RbLa₇Al₄Si₄As₂Te₂ (R3̄m, #166) | r²SCAN+rVV10 | D_calc 5.15 g/cm^3 | energy relative to the most stable decomposition products 51 meV per atom | cohesive energy E_c 4.91 eV per atom | total density of states (TDOS) at E_F 0.30 per eV per atom
Mo₂FeB₂ (P4/mbm, #127) | r2SCAN | D_calc 8.51 g/cm^3 | energy relative to the most stable decomposition products -34 meV per atom | cohesive energy E_c 6.10 eV per atom | total density of states (TDOS) at E_F 0.38 per eV per atom; vs experiment: density 8.441 g/cm³
ScGeTe₃ (R3̄, #148) | r²SCAN+rVV10 | magnetic moment per atom 0.0 μB per atom
vaterite CaCO₃ (C2/c, #15) | r2SCAN | bulk modulus 72 GPa; vs experiment: CaCO3 (calcite, R-3c): bulk modulus 73.3 GPa (single crystal, 298 K, adiabatic)
Li₂BaAl₂O₂N₂ (P4/m, #83) | r2SCAN | E_form -1.8 eV per atom
Ba₂PbTiO₆ (Cm, #8) | G0W0 with spin-orbit coupling | computed electronic band gap 2.5 eV
Ti₃Cr₂Tc₂ (R3̄m, #166), (101̄4) face | r2SCAN | vacuum work function 4.1 eV
Pt8CuAg13Au2 (Cm), (20-1) surface | r2SCAN | surface energy σ 1.2 J m-2
LiTi₆Nb₁₂C₁₅S₆ (P3̄1m, #162) | r2SCAN | E_form -0.9 eV per atom
Sm(SeO₄)(OH) (P1̄, #2) | r²SCAN+rVV10 | E_form -1.9 eV per atom
BaMg15Zn16Te32 (F222) | HSEsol | volume 31 Å³ per atom
BaGaAlO₄ (P6₃, #173) | PBEsol | volume 15 Å³ per atom
cristobalite-type BPO4 (I-4) | r2SCAN | D_calc 2.79 g/cm^3 | energy relative to the most stable decomposition products -185 meV per atom | cohesive energy E_c 5.97 eV per atom; vs experiment: density 2.76 g/cm³ (high-cristobalite type, flotation)
Ag3SbTe4 (C2/m), neutral Sb vacancy | r²SCAN+rVV10 | change in net spin moment caused by a single vacancy 0.00 μB
chalcopyrite MgSiP₂ (I4̄2d, #122) | r2SCAN | E_form -0.5 eV per atom
Zr₃Sb (P4/mmm, #123), spin-restricted | r2SCAN | E_form -0.5 eV per atom
CaMgSiS₄ (Pnma, #62) | r2SCAN | D_calc 2.32 g/cm^3 | energy relative to the most stable decomposition products -5 meV per atom | cohesive energy E_c 4.45 eV per atom
NiAl₂GeO₆ (Pna2₁, #33), (011) face | r²SCAN+U | surface energy σ 1.5 J m-2
ordered Zr₀.₅Ti₀.₅N (P6₃/mmc, #194), Cu as a dilute alloying solute | r2SCAN | E_sol(Cu) 1.40 eV | solution enthalpy ΔH_sol of Cu at the solid solubility limit 1.40 eV | Cu-induced volume change per dopant atom -2.4 Å³ | solution enthalpy difference (at saturation minus from the element) 0.00 eV
AgMgGaTe₃ (Cm, #8), (512̄) face | r²SCAN+rVV10 | surface energy σ 0.4 J m-2
NiSnSi₂O₆ (C2/c, #15) | r²SCAN+U | magnetic moment per atom 0.0 μB per atom
ZrSi (Fm3̄m, #225) | r2SCAN | D_calc 5.03 g/cm^3 | cohesive energy E_c 5.93 eV per atom | total density of states (TDOS) at E_F 0.197 per eV per atom; vs experiment: ZrSi (B27, Pnma): density 5.69 g/cm³ (calculated from X-ray cell)
Ca₂₀Si₈O₃₃(CO₃)₃ (P1, #1) | r2SCAN | volume 13 Å³ per atom
Ni2PtAl3 (Cmmm), (001) surface, no spin | r2SCAN | surface energy σ 1.7 J m-2